Crystal & Theory & V$_0$ (RPA) [A^3/atom] \\
\hline
cubic perovskite TlMgF$_3$ & the RPA on the volume (on r2SCAN's orbitals) & 13.64 \\